{"compound": "CoPtW2P4", "space_group": "P-3m1", "method": "HISS+SOC", "DOS near E_F (about ±0.2 eV) [states/eV per atom]": 0.217}
{"compound": "LaRuCoB2", "space_group": "I-4m2", "method": "PBEsol+DMFT", "computed E_gap [eV]": 0.0}
{"compound": "Na3ReO4", "space_group": "I-42m", "method": "DFT-PBEsol", "bulk elastic modulus [GPa]": 45}
{"compound": "MnIr2Ga", "space_group": "P4/mmm", "method": "BLYP", "computed E_gap [eV]": 0.0}